## Sc$_{5}$CuS$_{8}$ in F-43m, cubic, neutral v$_{\mathrm{S}}$ center (next to 4 Sc), supercell size: 28 atoms
r²SCAN results
total spin magnetic moment of the cell: 0.000 μB
maximum spin magnetic moment on a single atom: 0.000 μB

## KAcSeTe in R3m, rhombohedral, neutral Ac$_{\mathrm{K}}$ center, supercell size: 28 atoms
GGA-PBEsol results
remark: doubtful
total spin magnetic moment of the cell: 0.191 μB
maximum spin magnetic moment on a single atom: 0.018 μB

## anti-B-sesquioxide-type magnesium nitride, neutral v$_{\mathrm{N}}$ center (site 2 of 3), supercell size: 45 atoms
r²SCAN results
total spin magnetic moment of the cell: 1 μB
maximum spin magnetic moment on a single atom: 0.069 μB

## SrCaTi$_{2}$O$_{6}$ in I-42m, tetragonal, neutral v$_{\mathrm{O}}$ center (site 2 of 2), supercell size: 40 atoms
r²SCAN results
remark: doubtful: the moment doesn't fit the electron count, so bands are partly filled on this k-mesh
total spin magnetic moment of the cell: 1.778 μB
maximum spin magnetic moment on a single atom: 0.190 μB

## Tl$_{2}$MnSnTe$_{4}$ in I-42m, tetragonal, neutral Te$_{\mathrm{Sn}}$ center, supercell size: 32 atoms
r2SCAN+rVV10 results
remark: not the ground state
total spin magnetic moment of the cell: 20 μB
maximum spin magnetic moment on a single atom: 4.508 μB

## Cu$_{2}$Ti$_{3}$O$_{8}$ in C2/m, monoclinic, neutral Li$_{\mathrm{i}}$ center, supercell size: 26 atoms
GGA-PBEsol results
remark: not the ground state
total spin magnetic moment of the cell: 3 μB
maximum spin magnetic moment on a single atom: 0.476 μB

## MoBiF$_{6}$ in R-3, rhombohedral, neutral v$_{\mathrm{Bi}}$ center, supercell size: 32 atoms
MS-B86bl results
total spin magnetic moment of the cell: 9 μB
maximum spin magnetic moment on a single atom: 2.587 μB

## Sc$_{2}$VIr$_{5}$B$_{2}$ in P4/mbm, tetragonal, Ru$_{\mathrm{Ir}}$ center (4-fold site), substitution level 1/20
r²SCAN results
remark: doubtful
total spin magnetic moment of the cell: 6.401 μB

## TiCu3O4 in P2/m, neutral Cu vacancy (site 1 of 3), 32-atom cell
HSE results
total spin magnetic moment of the cell: 3 μB
maximum spin magnetic moment on a single atom: 0.741 μB

## cubic strontium titanate in Pm-3m, cubic, Zr$_{\mathrm{Sr}}$ center, 25% Zr doping
TASK results
remark: doubtful: the cells may differ in a second way, such as a distortion that only some of them made, so their differences needn't come from the stated change
total spin magnetic moment of the cell: 2 μB
maximum spin magnetic moment on a single atom: 0.471 μB

## Cs$_{2}$Li$_{4}$AsSb in Pmm2, orthorhombic, Pb$_{\mathrm{Li}}$ center (next to 1 As, 3 Li and 2 Sb), substitution level 1/16
r²SCAN results
remark: doubtful
total spin magnetic moment of the cell: 0.497 μB
maximum spin magnetic moment on a single atom: 0.087 μB

## YGe2NbO8 in I-4m2, Fe substituting for Ge (site 1 of 2), 1 in 6
WC results
remark: doubtful
total spin magnetic moment of the cell: 4 μB

## sigma-nickel pyrophosphate, neutral v$_{\mathrm{P}}$ center, supercell size: 44 atoms
GGA-PBEsol results
remark: not the ground state; doubtful: the cell isn't fully relaxed
total spin magnetic moment of the cell: 17 μB
maximum spin magnetic moment on a single atom: 1.642 μB

## BaZrO3 in R-3c, Sb substituting for Zr, 1 in 6
r²SCAN results
total spin magnetic moment of the cell: 1 μB
maximum spin magnetic moment on a single atom: 0.226 μB

## Rb$_{2}$ZrClBr$_{5}$ in I4mm, tetragonal, neutral v$_{\mathrm{Cl}}$ center, supercell size: 36 atoms
BLYP results
total spin magnetic moment of the cell: 1 μB
maximum spin magnetic moment on a single atom: 0.352 μB

## ZrTaCr$_{2}$O$_{8}$ in Cmmm, orthorhombic, F$_{\mathrm{O}}$ center (next to 2 Cr and 1 Ta), substitution level 1/16
HSE results
total spin magnetic moment of the cell: 11 μB
maximum spin magnetic moment on a single atom: 2.803 μB